Computed values

compound & case & method & remark & core-level Ag 3d5/2 binding energy (from the Fermi level, calibrated to one measured line) [eV] & core-level Ag 3d5/2 binding-energy shift (relative to the substrate's own line) [eV] \\
\hline
uncovered (111) face of silver & surface Ag atom (bonded to 9 Ag, and to O of the adsorbate; level with the adsorbate-free surface's top heavy atom; one of 3 alike) beside the adsorbed product of the step H2O → OH* + H* (H2O dissociates at a bond to H), coverage 0.87 per nm² & RPBE ΔSCF on r2SCAN+rVV10 geometries & the product may have lower forms & 367.94 & -0.38 \\